Calculations on Ag₄TiTe₄ (silver titanium telluride) in I4̄2m (under biaxial strain of -1.5% in the (110) plane) with r²SCAN yield a ΔE vs. the undeformed cell of 2.844 meV atom⁻¹ and an average in-plane normal stress (+ tensile, − compressive) of -1.050 GPa.